Simulation summary

cristobalite-like GeSe2 [No. 122], chromium at the germanium position (Cr_{Ge}), growth conditions chosen to minimise the dopant's formation energy, chemical potentials of -2.11 eV (Cr) and -0.9 eV (Ge) referenced to the elements by r²SCAN+rVV10 with HSE06 band edges (remark: not checked against measurements) → formation energy with Fermi level at valence band top (charge +2) 1.48 eV, formation energy with Fermi level at valence band top (charge +1) 1.00 eV, formation energy with Fermi level at valence band top (charge 0) 1.28 eV, formation energy with Fermi level at valence band top (charge -1) 2.49 eV, formation energy with Fermi level at valence band top (charge -2) 4.56 eV, formation energy with Fermi level in mid gap 1.28 eV
alpha-Si3N4, phosphorus at the nitrogen position (P_{N}), 6c Wyckoff site, 3-fold coordinated by silicon at 1.73 Å on average, optimal growth conditions for incorporation, phosphorus and nitrogen chemical potentials of -0.11 and -2.04 eV relative to the pure elements by r²SCAN with HSE06 band edges (remark: not converged with the cell's size; the defect may not keep this charge in a larger cell; an unsure finite-size correction; not checked against measurements) → formation energy with Fermi level at valence band top (charge +4) 1.99 eV, formation energy with Fermi level at valence band top (charge +3) 1.65 eV